Computed values

With r²SCAN, we obtain for SnO₂ [Pbcn, orthorhombic] an electron Fröhlich parameter α_e of 0.997, a binding energy of the electron polaron of 72 meV, a conduction-band polaron mass of 0.26 m₀, a Fröhlich electron-phonon coupling parameter for holes of 4.70, a hole polaron binding energy of 360 meV and an average longitudinal optical (LO) phonon energy of 71 meV.